First-principles data

Task: estimate the DFT-HSE06 result for BaPb2 (#62).
Answer: cell volume per atom 38.7 Å³/atom